Computed values

Calculations on tris(dimethylamino)silane adsorbed on a full inhibitor layer of (dimethylamino)trimethylsilane (bound by SiMe3(NMe2) + H* → SiC3H9* + C2H7N; 0.7 per nm²) on methylated amorphous SiO$_2$ with 2.8 × 10¹⁴ Si-CH$_3$/cm² and 1.4 × 10¹⁴ OH/cm² (SiOCH model) (1.45 nm² cell, gas at 10 Pa) with transition-state theory on HSE06-D3(BJ)//r2SCAN+rVV10 (remark: not checked against measurements; one patch of a glass that a learned potential made; the slab may have a lower form; with estimated vibrations) yield a log10 of the equilibrium site occupancy (fraction of sites) by the intact molecule at 250 °C, neglecting reactions of -7.1.
Calculations on bis(acetylacetonato)dioxomolybdenum adsorbed on a full inhibitor layer of butanethiol (bound by BuSH → C4H9S* + ½ H2; 5.6 per nm²), less one molecule per cell, on clean (100)-oriented TiN surface (1.78 nm² cell, gas at 10 Pa) with transition-state theory on rev-vdW-DF2//r2SCAN+rVV10 (remark: not checked against measurements; its electronic state is in doubt; the reference layer relaxed to a lower form; with estimated vibrations) yield a log10 of the equilibrium site occupancy (fraction of sites) by the intact molecule at 250 °C, neglecting reactions of -10.2.
Calculations on dicarbonyl(cyclopentadienyl)cobalt adsorbed on a full inhibitor layer of acetic acid (bound by AcOH → C2H3O2* + ½ H2; 6.7 per nm²) on clean Cu(111) surface (1.48 nm² cell, gas at 10 Pa) with transition-state theory on optB88-vdW//r2SCAN+rVV10 (remark: not checked against measurements; with estimated vibrations) yield a log10 of the equilibrium site occupancy (fraction of sites) by the intact molecule at 250 °C, neglecting reactions of -8.6.
With transition-state theory on r2SCAN+rVV10, we obtain for H2O adsorbed on a full inhibitor layer of octylphosphonic acid (bound by OctPO3H2 + OH* → PC8H17O3* + H* + H2O; 5.0 per nm²) on amorphous HfO$_2$ film surface with an areal OH density of 6.7/nm² (1.19 nm² cell, gas at 10 Pa) (remark: this method missed its lab check on layers' densities and losses; one patch of a glass that a learned potential made) a log10 of the equilibrium site occupancy (fraction of sites) by the intact molecule at 250 °C, neglecting reactions of -9.8.
Calculations on tetrakis(dimethylamido)zirconium adsorbed on a full inhibitor layer of aniline (bound by aniline → C6H6N* + ½ H2; 2.7 per nm²) on clean W(110) surface (1.48 nm² cell, gas at 10 Pa) with transition-state theory on rev-vdW-DF2//r2SCAN+rVV10 (remark: not checked against measurements; with estimated vibrations) yield a log10 of the equilibrium site occupancy (fraction of sites) by the intact molecule at 250 °C, neglecting reactions of -7.7.
Calculations on HfCl4 adsorbed on a full inhibitor layer of acetic acid (bound by AcOH → C2H3O2* + ½ H2; 5.2 per nm²), less one molecule per cell, on bare TaN(100) (cubic, distorted) (1.54 nm² cell, gas at 10 Pa) with transition-state theory on optB88-vdW//r2SCAN+rVV10 (remark: not checked against measurements; its electronic state is in doubt; the ideal slab's distortion is peculiar to this cell; with estimated vibrations) yield a log10 of the equilibrium site occupancy (fraction of sites) by the intact molecule at 250 °C, neglecting reactions of 0.0.
With transition-state theory on optB88-vdW//r2SCAN+rVV10, we obtain for tetrakis(dimethylamido)hafnium adsorbed on a full inhibitor layer of CF3C2H4SH (bound by CF3C2H4SH → C3H4SF3* + ½ H2; 5.7 per nm²) on bare Ru(0001) (1.57 nm² cell, gas at 10 Pa) (remark: not checked against measurements; with estimated vibrations) a log10 of the equilibrium site occupancy (fraction of sites) by the intact molecule at 250 °C, neglecting reactions of -9.1.